First-principles data

Task: estimate the r²SCAN result for LiRhSn4 in I4/mcm.
Answer: formation energy -0.32 eV per atom

Q: What does r2SCAN+rVV10 give for Li2PbGeS4 in I-42m?
A: The formation energy is -0.96 eV per atom.